compound; system; functional; remark; result
gas-phase reaction B(OEt)3 + HF → BF(OEt)2 + EtOH; -; CCSD(T)//PBE0-D3(BJ); "not checked against measurements; the barrier from the reactants' complex may be much higher"; single-step enthalpy barrier at 298 K from separated reactants 74.6 kJ/mol
ferroelectric o-phase (Pca21) HfO₂ (001) layer between two grounded Zr-terminated ZrN (111) contacts; d = 8 cation planes, B1-phase ZrN strained to be commensurate with the film, one domain, abrupt junctions, P referred to the cubic fluorite parent phase; PBEsol with a finer k-mesh on r2SCAN+rVV10 geometries; "the same calculation in HSE06 missed its lab check; the electrode is strained by up to 6.9%"; "φBn at the interface where P points from the electrode into the film 1.00 eV; Φn (P pointing toward the interface) 0.58 eV; hole Schottky barrier height with polarization pointing away from the interface 3.34 eV; Φp (P pointing toward the interface) 3.77 eV"
In–O bond cleavage in In(OH)F(H₂O)-OIn(OH)₂(H₂O) (a cluster model of In₂O₃) by OH⁻ in aqueous solution; 3 extra explicit H2O, [etchant] = 1 M, hydrolysis pathway; r2SCAN-D4/SMD//B3LYP-D4; "this method missed its lab check; includes the metal's uptake of water; the metal may hold too few waters; forms with a further bridge, which can be much lower, were left out"; "G_rel of the reactant complex (RC) at 25 °C, with the infinitely separated reactants set to zero -92.8 kJ/mol; activation free energy ΔG‡ for breaking the In-O bond at 25 °C (referenced to infinitely separated reactants) -63.1 kJ/mol; Gibbs free energy of the product complex relative to the separated reactants at 25 °C -73.3 kJ/mol"
interstitial Cl in amorphous In-Zn oxide (In:Zn = 2:1); at a site where it rests at charge -1 as a chloride ion, with Cl bonded to Zn at 2.43 Å, In at 2.55 Å, Fermi level at the conduction band minimum, against ½Cl2; r2SCAN; "a learned potential made the glass; not checked against measurements; one site in one model"; defect formation energy, q = -1 -0.41 eV